Computed values

r²SCAN predicts that Pb on Si's site in HfSiO4 (space group I41/amd) (remark: this charge state isn't settled) has a shortest Pb–O bond length, q = -1 of 2.05 angstrom, a Δr(Pb) from the lattice site, q = -1 of 0.59 angstrom, a shortest Pb–O bond length, q = -2 of 2.14 angstrom and a Δr(Pb) from the lattice site, q = -2 of 0.62 angstrom.